DFT results

Y$_{6}$GaB$_{2}$Pb [#123]
functional: PET-OMAD-S (machine-learned potential)
G$_{H}$: 44.63 GPa
E$_{VRH}$: 108.0 GPa
elastic stiffness constant C$_{11}$: 129.2 GPa
elastic stiffness constant C$_{12}$: 28.13 GPa
elastic stiffness constant C$_{13}$: 28.19 GPa
elastic stiffness constant C$_{33}$: 129.9 GPa

TaNbCN [#166]
functional: PET-OMAD-S (machine-learned potential)
G$_{H}$: 152.2 GPa
E$_{VRH}$: 389.3 GPa
elastic stiffness constant C$_{11}$: 475.6 GPa
elastic stiffness constant C$_{12}$: 185.0 GPa
elastic stiffness constant C$_{13}$: 213.4 GPa
elastic stiffness constant C$_{33}$: 466.4 GPa

CuInSSe [#9]
functional: MACE-MPA-0+D3(BJ) (machine-learned potential)
G$_{H}$: 20.27 GPa
E$_{VRH}$: 55.18 GPa

Sc$_{2}$TiSiO$_{7}$ [#8]
functional: DFT-PBEsol
G$_{H}$: 58.05 GPa
E$_{VRH}$: 153.9 GPa
VRH Poisson's ratio: 0.326
polycrystalline P-wave velocity: 8.072 km s⁻¹
polycrystalline transverse sound velocity: 4.106 km s⁻¹

CoNiGeSi [P21/m]
functional: PET-OMat-S (machine-learned potential)
G$_{H}$: 64.15 GPa
E$_{VRH}$: 169.1 GPa

ordered In$_{0.25}$Ga$_{0.75}$Sb [#25]
functional: MACE-MPA-0 (machine-learned potential)
G$_{H}$: 23.31 GPa
E$_{VRH}$: 60.00 GPa
VRH Poisson's ratio: 0.287
empirically estimated Vickers hardness: 3.520 GPa
polycrystalline P-wave velocity: 3.808 km s⁻¹
polycrystalline transverse sound velocity: 2.082 km s⁻¹

Ga2AlInO6 [R3]
functional: SevenNet-l3i5 (machine-learned potential)
G$_{H}$: 84.81 GPa
E$_{VRH}$: 221.1 GPa
highest zone-center phonon frequency of the computed cell: 653.0 cm⁻¹
ΔH$_{mix}$ relative to GaAlO$_{3}$ (R-3) and GaInO$_{3}$ (R-3): 30.44 meV per atom
VRH Poisson's ratio: 0.304
polycrystalline P-wave velocity: 7.066 km s⁻¹

WN$_{2}$ [#187]
functional: DFT-PBEsol
G$_{H}$: 240.4 GPa
E$_{VRH}$: 595.0 GPa
elastic stiffness constant C$_{11}$: 616.2 GPa
elastic stiffness constant C$_{12}$: 193.6 GPa
elastic stiffness constant C$_{13}$: 213.7 GPa
elastic stiffness constant C$_{33}$: 1019 GPa

ordered KNaSi$_{0.75}$Ge$_{0.25}$As$_{2}$ [#5]
functional: PET-OMAD-S (machine-learned potential)
G$_{H}$: 8.95 GPa
E$_{VRH}$: 23.81 GPa
highest zone-center phonon frequency of the computed cell: 400.7 cm⁻¹
ΔH$_{mix}$ relative to KNaGeAs$_{2}$ (Ima2) and KNaSiAs$_{2}$ (Ima2): 0.279 meV per atom
VRH Poisson's ratio: 0.331
polycrystalline P-wave velocity: 3.381 km s⁻¹

IrCo$_{2}$Ga$_{3}$ [#123]
functional: PET-OMat-S (machine-learned potential)
G$_{H}$: 69.36 GPa
E$_{VRH}$: 184.6 GPa
elastic stiffness constant C$_{11}$: 248.4 GPa
elastic stiffness constant C$_{12}$: 156.2 GPa
elastic stiffness constant C$_{13}$: 140.8 GPa
elastic stiffness constant C$_{33}$: 264.2 GPa

ordered CaMo$_{0.5}$W$_{0.5}$O$_{4}$ [#82]
functional: DFT (LDA)
G$_{H}$: 32.73 GPa
E$_{VRH}$: 88.06 GPa
highest zone-center phonon frequency of the computed cell: 915.1 cm⁻¹
ΔH$_{mix}$ relative to CaWO$_{4}$ (I41/a) and CaMoO$_{4}$ (I41/a): 0.161 meV per atom
VRH Poisson's ratio: 0.345
polycrystalline P-wave velocity: 4.997 km s⁻¹

Rb$_{2}$PbSnCl$_{6}$ [#83]
functional: PET-OMat-S (machine-learned potential)
G$_{H}$: 8.23 GPa
E$_{VRH}$: 21.87 GPa
elastic stiffness constant C$_{11}$: 26.29 GPa
elastic stiffness constant C$_{12}$: 19.07 GPa
elastic stiffness constant C$_{13}$: 12.51 GPa
elastic stiffness constant C$_{33}$: 55.05 GPa